First-principles data

Compound; Case; Functional; Remark; Result
3-layer stack of BN in Ab Bc Ab stacking; sites lettered from the bottom, anions in capitals; rev-vdW-DF2 with spin-orbit coupling; not checked against measurements; "valence band maximum at the K point with respect to the top-surface vacuum level -6.030 eV; fraction of the VBM probability density in layer 1 from the bottom 50 %; fraction of the VBM probability density in layer 2 from the bottom 0.00 %; fraction of the VBM probability density in layer 3 from the bottom 50 %; M-point conduction-band minimum (CBM) measured from the upper-surface vacuum level -1.685 eV; layer 1 character of the conduction-band minimum (bottom layer = 1) 17 %"
5-layer WS₂ with AbA CaC AcA CaC AbA stacking; sites lettered from the bottom, anions in capitals; rev-vdW-DF2 with spin-orbit coupling; not checked against measurements; "valence band edge Ev at the zone centre relative to the vacuum above the top surface -5.416 eV; fraction of the VBM probability density in layer 1 from the bottom 7 %; fraction of the VBM probability density in layer 2 from the bottom 26 %; fraction of the VBM probability density in layer 3 from the bottom 34 %; fraction of the VBM probability density in layer 4 from the bottom 26 %; fraction of the VBM probability density in layer 5 from the bottom 7 %"